PBEsol ΔSCF on r2SCAN+rVV10 geometries predicts that a surface Hf atom (bonded to 4 O and 2 F, and to F of the adsorbate; 1.0 Å below the adsorbate-free surface's top heavy atom) beside intact adsorbed BF3 on fluorinated m-HfO2(001) with 7.6 bridging F/nm² (surface coverage 0.95 nm⁻²) (remark: its lab check passed, but had no case like this; one of several forms of this termination; the surface is metastable, as it has a lower form; its calibration, in a metal, may not carry over; less sure for a transition metal in a compound) has a core-level Hf 4f7/2 binding energy (from the vacuum level of the adsorbate-free surface, calibrated to one measured line) of 22.44 eV.